r²SCAN+rVV10 run on tetragonal LaSc3Co4Ge2Si2 (No. 107) finished: D(E) averaged from about 0.4 eV below to about 0.4 eV above E_F = 0.670 states/eV per atom, mixing energy relative to La2Co2GeSi and Sc2Co2GeSi in the P4mm structure = 62.15 meV per atom
r²SCAN+rVV10 run on trigonal NbWV2S8 (No. 156), neutral vacancy on the S sublattice (v(S)) (site 6 of 8), supercell of 36 atoms finished: D(E) averaged from about 0.4 eV below to about 0.4 eV above E_F = 0.309 states/eV per atom, spin polarisation of the electronic states near the Fermi level = -18.43 %, total spin moment per cell = 6.721 Bohr magnetons, maximum spin magnetic moment on a single atom = 0.971 Bohr magnetons
GGA-PBEsol run on Ba3AlSn2O9 (P-3m1), neutral Sn vacancy, 30-atom cell finished: D(E) averaged from about 0.4 eV below to about 0.4 eV above E_F = 0.848 states/eV per atom
MS1 run on monoclinic TaSe3 (No. 11), Y dopant on a Ta site (Y(Ta)) (site 2 of 2), 1/8 substitution finished: D(E) averaged from about 0.4 eV below to about 0.4 eV above E_F = 0.160 states/eV per atom
WC run on tetragonal Sc2AsSe (No. 123), neutral Se on the Sc site (Se(Sc)) (next to 4 As and 2 Se), supercell of 32 atoms finished: D(E) averaged from about 0.4 eV below to about 0.4 eV above E_F = 0.454 states/eV per atom
r2SCAN meta-GGA run on tetragonal Zr2TaGe2 (No. 127), neutral Ge on the Zr site (Ge(Zr)), supercell of 40 atoms finished: D(E) averaged from about 0.4 eV below to about 0.4 eV above E_F = 0.442 states/eV per atom
DFT-LDA run on tetragonal Ca4PdAg (No. 124), Zn dopant on a Pd site (Zn(Pd)), 1/4 substitution finished: D(E) averaged from about 0.4 eV below to about 0.4 eV above E_F = 0.742 states/eV per atom
HISS run on trigonal Ru7Rh5 (No. 156), Fe dopant on a Rh site (Fe(Rh)) (site 4 of 5), with 6.67% iron (remark: doubtful: the cells may be in different spin or electronic states, so their differences needn't come from the stated change) finished: D(E) averaged from about 0.4 eV below to about 0.4 eV above E_F = 0.630 states/eV per atom, spin polarisation of the electronic states near the Fermi level = 2.30 %, total spin moment per cell = 2.663 Bohr magnetons
r2SCAN meta-GGA run on orthorhombic Y2IrNi3Ga4 (No. 21), Co dopant on a Ni site (Co(Ni)) (4-fold site), 1/9 substitution finished: D(E) averaged from about 0.4 eV below to about 0.4 eV above E_F = 0.570 states/eV per atom
GGA-PBEsol run on La5Sn3Br (P63/mcm), neutral La vacancy (7-fold site), 36-atom cell finished: D(E) averaged from about 0.4 eV below to about 0.4 eV above E_F = 0.820 states/eV per atom
MS-B86bl run on trigonal YAuIn (No. 157), neutral vacancy on the Au sublattice (V(Au)) (next to 6 In and 3 Y), supercell of 27 atoms finished: D(E) averaged from about 0.4 eV below to about 0.4 eV above E_F = 0.454 states/eV per atom
HSE06 hybrid DFT run on tetragonal NbRhPtPd (No. 119), Ir dopant on a Rh site (Ir(Rh)), with 20% iridium finished: D(E) averaged from about 0.4 eV below to about 0.4 eV above E_F = 0.435 states/eV per atom